Calculated properties

compound	symmetry	case	method	remark	ionization potential [eV]
TlHCl<sub>2</sub>	P2<sub>1</sub>/m, No. 11	2D form, 2 layers	r²SCAN+rVV10	-	7.0
BaCaZnP<sub>2</sub>	Cmc2<sub>1</sub>, No. 36	(100) surface plane, 6.3 Å film	optB88-vdW	-	3.8
SrO<sub>2</sub>	Immm, No. 71	(100) surface plane, 10.5 Å film	r²SCAN+rVV10	-	3.4
In<sub>2</sub>HfCl<sub>2</sub>Br<sub>4</sub>	C2/m, No. 12	(001) surface plane, 6.0 Å film	PBEsol	-	6.3
RbMgMnCl<sub>6</sub>	C2, No. 5	(100) surface plane, 9.8 Å film	PBEsol	-	6.5
Cr<sub>3</sub>C<sub>2</sub>	R-3c, No. 167	(0001) surface plane, 6.8 Å film	HSE06	-	6.3
HgInPSe	R3m	(11-20) surface, 6.3 Å film	r²SCAN	-	5.6
MgZn<sub>2</sub>S<sub>2</sub>Te	Imm2, No. 44	(100) surface plane, 6.0 Å film	LDA	-	5.4
BaCaO2	Pnma	(010) surface, 9.2 Å film	HSEsol	-	2.9
vacancy-ordered double perovskite Rb2ZrCl6	Fm-3m	(111) surface, 5.8 Å film	r²SCAN+rVV10	-	7.3
Ga<sub>2</sub>AlSb<sub>3</sub>	P6<sub>3</sub>mc, No. 186	(10-10) surface plane, 7.5 Å film	r²SCAN	-	4.9
MgS	P6<sub>3</sub>mc, No. 186	(10-10) surface plane, 3.5 Å film	r²SCAN	-	4.9
AsP	P2/m, No. 10	2D form, 2 layers	HSE06+D3(BJ)	doubtful: this k-mesh is coarse for a metal	5.6
Li<sub>2</sub>SrSe<sub>2</sub>	P-3m1, No. 164	(11-20) surface plane, 10.7 Å film	TPSS	-	4.8
Cd5ZnS2Se4	P31m	(10-10) surface, 18.9 Å film	r²SCAN	-	6.0
Ca<sub>3</sub>N<sub>2</sub>	P-3m1, No. 164	(10-11) surface plane, 8.9 Å film	r²SCAN	-	2.5
ZrS2	-	(001) film, about 13 Å thick, with O for the outermost S	PBEsol	-	5.3
Zn<sub>3</sub>SSe<sub>2</sub>	Cc, No. 9	(010) surface plane, 5.9 Å film	r²SCAN	-	6.0
InAl<sub>2</sub>P<sub>2</sub>As	P6<sub>3</sub>mc, No. 186	(10-10) surface plane, 10.4 Å film	r²SCAN	-	5.1
Ga<sub>3</sub>Al<sub>2</sub>P<sub>3</sub>Sb<sub>2</sub>	R3m, No. 160	(11-20) surface plane, 8.1 Å film	HISS+SOC	doubtful: this k-mesh is coarse for a metal	5.6
Ge3SSeTe(010) surface	#8	slab thickness = 5.9 Å	PBEsol	-	4.8
In<sub>4</sub>PAs<sub>3</sub>	Pmn2<sub>1</sub>, No. 31	(100) surface plane, 4.3 Å film	PBEsol	-	5.2
SbSe<sub>2</sub>	-	substitutional tellurium on the selenium site (3-fold site) in a sheet, 1 in 48	r²SCAN	-	5.2
SrRuSb2	P4/nmm	(100) surface, 4.4 Å film	HSE06	doubtful: this k-mesh is coarse for a metal	4.4
MgCdSTe	R3m, No. 160	(11-20) surface plane, 4.3 Å film	r²SCAN	-	6.2
CsPbAs	R3m, No. 160	(010) surface plane, 10.9 Å film	PBEsol	-	3.2
Lu<sub>2</sub>Te<sub>3</sub>	R-3, No. 148	(11-20) surface plane, 3.7 Å film	r²SCAN	-	5.1
YSeF	P6<sub>3</sub>/mmc, No. 194	(10-10) surface plane, 7.0 Å film	vdW-DF-cx	-	6.5
Hf<sub>3</sub>N<sub>4</sub>	R-3m, No. 166	(11-20) surface plane, 8.5 Å film	r²SCAN+D3(BJ)	-	3.4
delta-LiAlO<sub>2</sub>	-	(110) surface plane, 8.2 Å film	SCAN+rVV10	-	6.1
In<sub>2</sub>Ga<sub>2</sub>BAs<sub>5</sub>	R3m, No. 160	(11-20) surface plane, 8.0 Å film	HSE06	-	5.2
YBr3	R-3	sheet, 2 layers	rVV10	-	7.5